Simulation summary

According to r2SCAN meta-GGA, S on O's site next to Y on Hf's site in monoclinic HfO2 (P21/c) (charge -1, on the O site with 3 Hf at 2.04 to 2.14 Å) (remark: such values missed their lab check) has an initial-state O 1s binding-energy shift from the perfect crystal (one atom 2.2 Å from the defect's centre) of -0.46 eV, an initial-state O 1s binding-energy shift from the perfect crystal (mean over 2 atoms 2.3 Å from the defect's centre) of -0.44 eV, an initial-state O 1s binding-energy shift from the perfect crystal (one atom 2.7 Å from the defect's centre) of -0.52 eV, an initial-state O 1s binding-energy shift from the perfect crystal (one atom 3.0 Å from the defect's centre) of -0.37 eV, an initial-state O 1s binding-energy shift from the perfect crystal (mean over 2 atoms 3.4 Å from the defect's centre) of -0.41 eV and an initial-state O 1s binding-energy shift from the perfect crystal (mean over 2 atoms 3.5 Å from the defect's centre) of -0.30 eV.

At the CCSD(T)//ωB97X-D3(BJ) level, the gas-phase dissociative electron attachment e⁻ + triaz → (CH3)2CHNNN + iPr⁻ (parent molecule: the neutral radical of the 1,3-diisopropyltriazenido ligand) (remark: not checked against measurements) shows a thermochemical threshold energy at 0 K of 0.84 eV.

According to ωB97X-D3(BJ), gaseous WCl4(OiPr)2 (name: tetrachlorodiisopropoxotungsten) has a Hirshfeld charge on the W atom of 0.67 e, a least positive Hirshfeld charge on one Cl atom of -0.19 e, a most positive Hirshfeld charge on one Cl atom of -0.15 e and a Hirshfeld charge on each isopropoxo ligand of 0.00 e.

At the r2SCAN meta-GGA level, an extra Rh atom in borophosphosilicate glass at a 3:2:14 ratio of B to P to Si (total charge +2, EF halfway between the band edges, sample mean over cells with the metal at each cell's lowest-energy site) (remark: not checked against measurements; the glass is a bond-switching model) shows a solution energy (against bulk Rh) of 5.36 eV and a solution energy (against a free Rh atom) of -0.04 eV.

According to r2SCAN ΔSCF on r2SCAN+rVV10 geometries, a C atom (in C11H10Co2O5; bonded to O and Co, and to 3 Mo of the surface; one of 4 alike) of the adsorbed product of the step CCTBA → CO* + C11H10Co2O5* (CCTBA dissociates at its Co-C bond) on adsorbate-free Mo (110) facet (θ = 0.89 nm⁻²) (remark: not checked against measurements; the product may have lower forms) has a core-level C 1s binding-energy shift (relative to C bonded to O and Co in gaseous CCTBA, a mean over 6 such atoms, after adding the adsorbate-free surface's work function) of -3.95 eV, an initial-state part of the C 1s shift (relative to C bonded to O and Co in gaseous CCTBA, a mean over 6 such atoms, after adding the adsorbate-free surface's work function) of -0.54 eV and a final-state (screening) part of the C 1s shift (relative to C bonded to O and Co in gaseous CCTBA, a mean over 6 such atoms, after adding the adsorbate-free surface's work function) of -3.41 eV.

According to LAK with a full core hole on r2SCAN geometries, an O atom (neighbours Ga at 1.83 Å (which has 4 O), Zn at 1.94 Å (4 O), In at 2.11 Å (5 O); 3.02 Å from the defect) at an O vacancy (charge +2; the missing O was bonded to 1 In, 2 Ga and 1 Zn; nearest metals Ga at 2.1 Å, Ga at 2.3 Å, In at 2.7 Å, Ga at 3.0 Å and Zn at 3.0 Å) in amorphous In-Ga-Zn oxide (In:Ga:Zn = 2:1:1) (1 eV broadening, energy scale calibrated to ZnO's measured peak) (remark: such values missed their lab check; a learned potential made the glass; includes a lasting rearrangement of the glass) has an onset of the O K-edge absorption (where the cross-section reaches 0.25 Mb) of 531.71 eV, a centroid of the O K-edge absorption (over 528 to 548 eV) of 538.40 eV, a peak energy of the O K-edge absorption (1st of 3 peaks) of 533.9 eV, a peak energy of the O K-edge absorption (2nd of 3 peaks) of 538.5 eV and a peak energy of the O K-edge absorption (3rd of 3 peaks) of 546.5 eV.

At the PBE0-D3(BJ)//ωB97X-D3(BJ) level, the reactant complex (RC) of the protolysis InF2I(g) + HI(g) → InFI2(g) + HF(g) (spin multiplicity 1) (remark: not checked against measurements) shows an enthalpy at 298 K relative to the separated reactants of -40.2 kJ/mol.

According to DFT (PBEsol), the band of the antisymmetric N-H stretch of weakly hydrogen-bonded NH2 bonded to Hf and Si (one mode per cell) at the reacting site after the step N-H* + HfCl4 → N-HfCl3* + HCl on (101) facet of SiO2 (α-cristobalite) terminated by NH2 at an areal density of 4.9 nm⁻² (lateral cell size 1.6 nm²) (remark: such values missed their lab check in r2SCAN+rVV10; one of several forms of this termination; the product may have lower forms) has a harmonic wavenumber of 3390 cm-1.